{"compound": "(0 0 1) Al₃Fe₂ surface", "space_group": "I4/mmm", "system": "sites: 1", "method": "RPA, on RPBE's structures", "hydrogen adsorption energy in the random phase approximation [eV]": -0.09}
{"compound": "(1 0 0) TlPd₇Ge₂ surface", "space_group": "C2/m", "system": "sites: 2", "method": "RPA, on RPBE's structures", "hydrogen adsorption energy in the random phase approximation [eV]": -0.39, "RPA adsorption energy of CO [eV]": -0.96, "RPA relative adsorption energy Ead(H) − Ead(CO) [eV]": 0.57}
{"compound": "(0 0 1) CuZrSi surface", "space_group": "Pnma", "system": "sites: 1", "method": "RPA, on RPBE's structures", "hydrogen adsorption energy in the random phase approximation [eV]": -0.97}
{"compound": "hexagonal Pd2Ge", "space_group": "P-62m", "system": "(10-11) surface", "method": "RPA, on RPBE's structures", "hydrogen adsorption energy in the random phase approximation [eV]": -0.09, "RPA adsorption energy of CO [eV]": -0.96, "RPA relative adsorption energy Ead(H) − Ead(CO) [eV]": 0.88}
{"compound": "(0 0 1) AgZr₂Mg₂ surface", "space_group": "I4/mmm", "system": "sites: 1", "method": "RPA, on RPBE's structures", "hydrogen adsorption energy in the random phase approximation [eV]": -0.16}
{"compound": "YPd2Al", "space_group": "P63/mmc", "system": "(0001) surface", "method": "RPA, on RPBE's structures", "hydrogen adsorption energy in the random phase approximation [eV]": -0.56}
{"compound": "(1 0 0) GaCoGe surface", "space_group": "P2₁/m", "system": "sites: 1", "method": "RPA, on RPBE's structures", "hydrogen adsorption energy in the random phase approximation [eV]": 0.04, "RPA adsorption energy of CO [eV]": -0.56, "RPA relative adsorption energy Ead(H) − Ead(CO) [eV]": 0.59}
{"compound": "(0 0 1) In₂Zr₄N surface", "space_group": "I4₁/amd", "system": "sites: 1", "method": "RPA, on RPBE's structures", "hydrogen adsorption energy in the random phase approximation [eV]": -0.12}
{"compound": "Ru2NbSi", "space_group": "Fm-3m", "system": "(100) surface", "method": "RPA, on RPBE's structures", "hydrogen adsorption energy in the random phase approximation [eV]": -0.57}
{"compound": "Ti3VC4", "space_group": "Cmmm", "system": "(201) surface, sites: 1", "method": "RPA, on RPBE's structures", "hydrogen adsorption energy in the random phase approximation [eV]": -0.13}
{"compound": "MgNiSi2", "space_group": "P21/m", "system": "(11-2) surface, sites: 1", "method": "RPA, on RPBE's structures", "hydrogen adsorption energy in the random phase approximation [eV]": -0.42}
{"compound": "(1 0 0) B1 ZrN surface", "system": "sites: 1", "method": "RPA, on RPBE's structures", "hydrogen adsorption energy in the random phase approximation [eV]": -0.08}
{"compound": "Ca2Pt2Sb", "space_group": "C2/c", "system": "(11-1) surface", "method": "RPA, on RPBE's structures", "hydrogen adsorption energy in the random phase approximation [eV]": -0.32, "RPA adsorption energy of CO [eV]": -1.26, "RPA relative adsorption energy Ead(H) − Ead(CO) [eV]": 0.94}
{"compound": "Cu2TiAl", "space_group": "Fm-3m", "system": "(110) surface, sites: 1", "method": "RPA, on RPBE's structures", "hydrogen adsorption energy in the random phase approximation [eV]": -0.63}
{"compound": "LaAg2Al3", "space_group": "P6/mmm", "system": "(10-10) surface", "method": "RPA, on RPBE's structures", "hydrogen adsorption energy in the random phase approximation [eV]": -0.52}
{"compound": "Ni2Pd", "space_group": "I4/mmm", "system": "(103) surface", "method": "RPA, on RPBE's structures", "hydrogen adsorption energy in the random phase approximation [eV]": -0.41}
{"compound": "Cr3Au5", "space_group": "Cmmm", "system": "(001) surface, sites: 1", "method": "RPA, on RPBE's structures", "hydrogen adsorption energy in the random phase approximation [eV]": -0.10}
{"compound": "(0 0 1) Hg₅PdPr surface", "space_group": "P4/mmm", "system": "sites: 1", "method": "RPA, on RPBE's structures", "remark": "relaxed again to a volume 8% larger than its try's", "hydrogen adsorption energy in the random phase approximation [eV]": 0.24}
{"compound": "(1 1 0) Au₂Mg surface", "space_group": "I4/mmm", "system": "sites: 1", "method": "RPA, on RPBE's structures", "hydrogen adsorption energy in the random phase approximation [eV]": 0.09}
{"compound": "(0 0 1) anti-Ruddlesden-Popper Sr₄Sb₂O surface", "space_group": "I4/mmm", "system": "sites: 1", "method": "the study of adsorption in the RPA (on RPBE's orbitals and r²SCAN+rVV10's structures)", "hydrogen adsorption energy in the random phase approximation [eV]": 0.85}
{"compound": "(1 1 1) HgPt₄Nd surface", "space_group": "F4̄3m", "method": "RPA, on RPBE's structures", "hydrogen adsorption energy in the random phase approximation [eV]": -0.61, "RPA adsorption energy of CO [eV]": -1.68, "RPA relative adsorption energy Ead(H) − Ead(CO) [eV]": 1.08}
{"compound": "(1 3 0) Pd₂MgSi surface", "space_group": "Cmcm", "method": "RPA, on RPBE's structures", "hydrogen adsorption energy in the random phase approximation [eV]": -0.23}